{"formula": "non-crystalline In–Ga–Zn oxide with [In]:[Ga]:[Zn] = 1:4:1", "case": "O atom (bonded to 3 Ga; 2.52 Å from the defect) at an O vacancy holding one H (charge +1; as H on metal; the missing O was bonded to 1 In and 2 Ga; nearest metals Ga at 2.0 Å, In at 2.1 Å, Ga at 2.2 Å, Ga at 3.1 Å and In at 3.6 Å)", "xc": "HSE06 on r2SCAN geometries", "remark": "such values missed their lab check; a learned potential made the glass", "quadrupole coupling C_Q of ¹⁷O [MHz]": 5.57}